| Formula | System | Functional | Remark | Initial-state contribution to the Ga 1s binding energy shift from the average over Ga atoms in the defect-free film [eV] | Initial-state Ga 1s core-level binding energy shift relative to the same atom in the defect-free structure [eV] |
|---|---|---|---|---|---|
| a-InGaZnO₄ (low density, 5.53 g/cc) | Ga atom (bonded to 4 O; 3.45 Å from the defect) at an O vacancy holding one H (charge +1; as H on metal; the missing O was bonded to 1 Ga and 2 Zn; nearest metals Ga at 1.7 Å, Zn at 1.8 Å, Zn at 2.4 Å, Zn at 3.3 Å and Zn at 3.4 Å) | r2SCAN | not checked against measurements; a learned potential made the glass; without the cell's charged background, about 0.2 eV higher per unit of positive charge; with the core hole its sign may differ | 0.23 | 0.14 |